DFT results

crystal; symmetry; system; theory; remark; overall reaction energy per atom removed [eV]
solid Cu2O; Pn-3m; etch reaction 1/2 Cu2O(s) + HCl(g) + 2 PMe3(g) → CuCl(PMe3)2(g) + 0.5 H2O(g); HSE06-D3(BJ)//r²SCAN+rVV10; only r2SCAN+rVV10 has a lab check's verdict; -1.59